Computed values

GaTa4Se8 (F-43m) (start: PBEsol) was studied in G₀W₀@PBEsol, where its quasiparticle weight Z at the Fermi level by G0W0 from PBEsol equals 0.631, its narrowing of the bands at the Fermi level by G0W0 from PBEsol equals -10 % and its occupied bandwidth by G0W0 from PBEsol equals 0.27 eV.